Computed values

aqueous [Au(SO4)2]³⁻, linear, singlet, ligand bound by 2 sulfuryl O; ligand, in any protonation state: sulfate by B3LYP-D4/C-PCM with 12 explicit outer waters → mean bond length from Au to the ligand's sulfuryl O 2.042 Å, number of hydrogen bonds donated to the outer waters 0.00, number of hydrogen bonds accepted from the outer waters 13